{"formula": "brownmillerite Sr2In2O5", "case": "-0.5% uniaxial deformation along [010]", "xc": "DFT-PBEsol", "calculated electronic band gap [eV]": 0.98}
{"formula": "trigonal CuNi3Au3In3", "sg": "P3m1, trigonal", "xc": "PBEsol+DMFT", "calculated electronic band gap [eV]": 0.00}
{"formula": "tetragonal Pb2Mg2SSe3", "sg": "P4mm, tetragonal", "case": "ε_biax = +3% in the (110) plane", "xc": "DFT-r2SCAN", "calculated electronic band gap [eV]": 1.22}
{"formula": "tetragonal AuSnBi", "sg": "I4mm, tetragonal", "xc": "N12-SX", "calculated electronic band gap [eV]": 0.00}
{"formula": "MnP-type molybdenum monoarsenide", "sg": "Pnma, orthorhombic", "case": "shear strain of +2.25% between the [001] and [010] directions", "xc": "DFT-PBEsol", "calculated electronic band gap [eV]": 0.00}
{"formula": "AuSbS2", "sg": "Pnma", "case": "at 3 GPa", "xc": "GW (G0W0@PBEsol)", "calculated electronic band gap [eV]": 1.22}
{"formula": "InGa6N4As3", "sg": "R3m", "case": "+1% biaxial strain in the (0001) plane, other dimensions held", "xc": "DFT-HSE06", "calculated electronic band gap [eV]": 0.00}
{"formula": "tetragonal V4CrRu3", "sg": "P4/mmm, tetragonal", "case": "in the V4CrFe3 lattice", "xc": "DFT-r2SCAN", "calculated electronic band gap [eV]": 0.00}